Simulation summary

hydroxylated (-111) face of monoclinic-phase HfO2 with singly coordinated OH at 2.3 nm⁻² and bridging OH at 2.3 nm⁻², band of the bend of OH bonded to two Hf (the higher in wavenumber of 2 such; one mode per cell) at the reacting site after the step O-H* + O-HfCl3* → (O)2HfCl2* + HCl (earlier: HfCl4 binds at O-H and loses Cl as HCl), 1.3 nm² surface cell
functional: rev-vdW-DF2
remark: not checked against measurements; the product may have lower forms
infrared intensity per cell for polarization perpendicular to the surface: 1.0 km/mol

gas-phase fragmentation of B(NH2) into atomic boron and NH2
functional: ωB97M-V//ωB97X-D3(BJ)
remark: not checked against measurements
bond cleavage energy at 0 K: 5.70 eV

hydrogenated a-C containing 36 atom % H (C96H54 supercell), one CO molecule, at the migration bottleneck of one glass model, centred 1.78 Å from the nearest atom before gas insertion, tightest contact 1.85 Å from guest C to host H
functional: transition-state theory on r2SCAN+rVV10
remark: not checked against measurements; the glass is a bond-switching model; for the intact gas, which may also react with the glass; a lower path may be missing; uncertain by an order of magnitude or more; a real film may be far more permeable
log10(P in mol/m/s/Pa) for the given cell, dilute-gas regime, 25 °C: -33.9
log10(P in mol/m/s/Pa) for the given cell, dilute-gas regime, 200 °C: -27.0
log10(P in mol/m/s/Pa) for the given cell, dilute-gas regime, 400 °C: -23.5

zinc-blende InAs
functional: HSE06 (partly with r2SCAN force constants)
highest phonon frequency ν_max: 7.27 THz
slow S-wave velocity V_S2 averaged over propagation directions: 2.24 km/s
fast S-wave velocity V_S1 averaged over propagation directions: 2.58 km/s
longitudinal speed of sound v_L averaged over all directions: 4.29 km/s

ZB GaAs, La hopping between interstitial positions, path: the lowest for long-range travel, charge +3
functional: r2SCAN meta-GGA
activation barrier for hopping: 1.26 eV

regular Si–O bond near the a-SiO2/a-InGaZnO4 interface (model 2), 2.1 Å into the amorphous SiO2 from interface 1, total charge 0, reaction: Si-O + H2 → Si-H + H-O
functional: r2SCAN meta-GGA
remark: one path at one site in one model; may include a change elsewhere in the stack; not checked against measurements
back-reaction barrier, E_b,rev: 0.95 eV

wurtzite GaN (P63mc), Cd–H defect pair (Cd_Ga–H_i), charge 0, Cs symmetry, local vibrational mode: the 3rd highest of 4, a bend or wag of H across its bond to N
functional: HSE06 at r2SCAN's lattice
harmonic frequency: 985 1/cm

one Ag atom on free-standing graphene with a single C vacancy, at 2% biaxial tension
functional: rev-vdW-DF2 on r2SCAN+rVV10 geometries
remark: the same calculation in r2SCAN+rVV10 missed its lab check
binding strength at the deepest site, measured from the isolated atom (positive if bound): 2.31 eV
transition-state energy for penetration relative to the free atom: 0.04 eV
energy at the most stable site relative to an adatom on the pristine sheet: -2.14 eV
saddle-point energy for permeation through the sheet, relative to an adatom on the pristine sheet: 0.21 eV

W4 adsorbed on the fluorinated α-Al2O3(0001) surface with 15.3 bridging F atoms per nm², most favorable adsorption geometry found, cluster unreacted with the surface
functional: DFT (PBEsol)
remark: the same calculation in r2SCAN+rVV10 missed its lab check
energy gain per atom on clustering of isolated adatoms (positive if clustering is favorable): 4.34 eV
adatom detachment energy (one atom, final state an isolated adatom): 6.14 eV
energy per metal atom referenced to the bulk phase of the metal: 4.79 eV
cluster binding energy per atom with respect to atoms in vacuum (> 0 if bound): 4.36 eV
E_frag (2 + 2 atoms, fragments adsorbed): 6.60 eV

Σ7 (21-30)[0001] symmetric tilt grain boundary in hcp Re
functional: DFT (PBEsol)
remark: not checked against measurements; the work of separation may be too high; may not be converged; the cut leaves faces that lie above the crystal's plain ones
work of separation: 5.84 J/m²

Ag ad-cluster of 5 atoms on W(110), most favorable adsorption geometry found, cluster unreacted with the surface
functional: DFT (PBEsol)
remark: the same calculation in r2SCAN+rVV10 missed its lab check
energy gain per atom on clustering of isolated adatoms (positive if clustering is favorable): 0.14 eV
adatom detachment energy (one atom, final state an isolated adatom): 0.22 eV
energy per metal atom referenced to the bulk phase of the metal: -0.16 eV
cluster binding energy per atom with respect to atoms in vacuum (> 0 if bound): 3.25 eV
E_frag (3 + 2 atoms, fragments adsorbed): 0.32 eV

hexagonal La2O3, interstitial H, charge +1, Cs symmetry, local vibrational mode: the 3rd highest of 3, a bend or wag of H across its bond to O
functional: r2SCAN meta-GGA
remark: the structure may be metastable in r2SCAN; may lie within the host's longitudinal optical band
KE(defect H)/KE(mode): 0.49
mode kinetic energy fraction on the larger contributor of 2 nearby O atoms: 0.06
squared amplitude of the normalised mass-weighted eigenvector on one O atom at a distance of 0.97 Å from the defect H: 0.06
mode kinetic energy fraction on the smaller contributor of 2 nearby O atoms: 0.04
angle of the mode eigenvector to the crystallographic c axis at the defect's hydrogen atom: 54 degrees

CH3CH2CHCH2 adsorbed on the Ir(111) surface
functional: detailed balance with unit sticking on rev-vdW-DF2
remark: this method missed its lab check on binding energies
lg(k_des/s⁻¹) at T = 200 °C: 3.2
lg(k_des/s⁻¹) at T = 300 °C: 5.7
lg(k_des/s⁻¹) at T = 400 °C: 7.5

bare rutile-phase TiO2(110) slab, reaction Ti* + CH3COOH(g) → Ti(CH3COO)* + H* (on O) at a top Ti atom (originally bonded to 5 O), 1.15 nm² supercell
functional: ωB97M-V//r2SCAN+rVV10
remark: not checked against measurements; sensitive to the slab's thickness
energy change on ligand uptake: -2.32 eV

polar orthorhombic ZrO2 (space group Pca2₁), (001) thin film, +3% biaxial misfit strain, collective polarization reversal passing through the tetragonal structure
functional: r2SCAN+rVV10
remark: not checked against measurements; the tetragonal structure is no minimum here, so the path may pass by others
half the switched polarization along c: 40.2 μC cm⁻²

δ-TaN (Fm-3m), r2SCAN structure
functional: HSE06 + Boltzmann transport with a constant mean free path
remark: the same calculation in r2SCAN missed its lab check; the lattice has imaginary phonons at 295 K in one or more functionals
ordinary Hall effect (OHE) coefficient at 295 K (weak field, negative for electrons): -0.462 ×10⁻¹⁰ m³/C

a stack of SiO2 on the polar faces of 4H-SiC (model 2), interface 2, the C face, (000-1), of 4H-SiC against SiO2
functional: HISS
remark: one small model of the interface; the same calculation in HSE06 missed its lab check
valence band offset (VBM of 4H-SiC less that of amorphous SiO2): 3.08 eV
conduction band offset (CBM of amorphous SiO2 less that of 4H-SiC): 1.79 eV

reaction 3 Ir(Me-amd)(CO)2(g) + 5/3 Si3H8(g) → Ir3Si5(s) + 3 CH3CHNCH3(g) + 3 HCN(g) + 6 CO(g) + 49/6 H2(g), Me-amd: N,N'-dimethylacetamidinate
functional: ωB97M(2) with measured sublimation enthalpies and rev-vdW-DF2's formation energy of the solid
remark: the same calculation in ωB97M-V missed its lab check
ΔH(298 K) of reaction: 1.78 eV

zinc-blende SiC, Na incorporated on the C sublattice, using elemental reference phases for the atomic chemical potentials
functional: HSE06 hybrid DFT
remark: not checked against measurements
energy of defect formation with the Fermi level at the gap centre: 8.16 eV
defect charge state q (E_F at midgap): 3 e
E_form at the VBM (q = +3): 4.82 eV
E_form at the VBM (q = +2): 5.94 eV
E_form at the VBM (q = 0): 9.39 eV

HfZrO4 (Pc), Pt on Hf's site, net spin 1 μB at charge +1 and 0 μB at charge 0
functional: r2SCAN meta-GGA
remark: such energies were too low in their lab check
vertical emission energy for radiative capture of an electron by the defect in charge state +1: 3.15 eV

second transition state in the aqueous oxidation of the Si-Si bond of Si(AsH2)(SiH3)(OH)-SiH3 (a cluster model of silicon with arsenic) by H2O2, 3 further explicit waters, etchant at 1 mol/L, multistep oxidation; at this point: Si-O forms, Si-Si breaks, O-O breaks and H transfer
functional: B3LYP-D4/C-PCM
internuclear distance of the scissile Si–Si bond to the leaving group: 2.480 Å
modulus of the imaginary frequency ω_i: 395 1/cm

wurtzite AlN, Sc incorporated on the Al sublattice
functional: DD-RSH-CAM
remark: a charge may not be stable
lowest charge state that is stable: -1 e

the gas-phase reaction P(NMe2)3 + NH3 → P(NH2)(NMe2)2 + HNMe2
functional: CCSD(T)//PBE0-D3(BJ)
remark: not checked against measurements; the barrier from the reactants' complex may be much higher
enthalpy of activation at 298 K (one step, relative to separated reactants): 184.8 kJ/mol

CH2-bridged OSG (SiCOH) with CH2 at 25% of the bridging sites (modeled as Si32C16O48H32), reaction Si-C + HF → Si-F + H-C of one molecule with one Si-C bond, after reaction at a single typical site (originally: bond length 1.86 Å, attacked Si with 2 O and 2 C neighbors, departing C with 2 H and 2 Si at 107°, 110° and 115° to the bond)
functional: r2SCAN+rVV10
remark: the glass is a bond-switching model
Bader atomic charge Q of the attacked silicon centre: 3.17 e
Bader charge on the leaving C atom: -0.68 e
Bader charge of the fluorine from the molecule: -0.86 e
net Bader charge on the transferring H: 0.02 e